Calculated properties

With a mean-field microkinetic model on optB88-vdW//rev-vdW-DF2 (worse than guessing on published processes), we obtain for thermal ALD of ZrSi2 on Si-terminated ZrSi2(021) (axes c < a < b) from ZrCpCl3, then SiCl4, then H2 (doses: 10 Pa for 2 s then 100 Pa for 10 s then 100 Pa for 10 s, with 5 s purges) (remark: this model missed its lab check; the model has no sink for the precursor's carbon, so any that stays limits growth; some by-products' volatility is assumed; no growth of ZrSi2; that may be false, as this functional puts deposition too far uphill) a net GPC (Si, 300 °C) of 0.00 atoms/nm² and a net GPC (Zr, 300 °C) of 0.00 atoms/nm².
With harmonic transition-state theory on rev-vdW-DF2, we obtain for the reaction Ru(PhEt)(chd)* → Ru(PhEt)* + chd* on Ru(0001) precovered with 7.5 O per nm² (1.59 nm² cell, PhEt: ethylbenzene, chd: 1,3-cyclohexadiene) (remark: this method missed its lab check on clean surfaces' barriers; the path may rise further; only an estimate, as no saddle converged; may be too fast, as any rise to the separated fragments isn't counted) a log10(k_1/s⁻¹), forward step, T = 200 °C of -1.6, a log10(k_1/s⁻¹), forward step, T = 300 °C of 0.9 and a log10(k_1/s⁻¹), forward step, T = 400 °C of 2.6.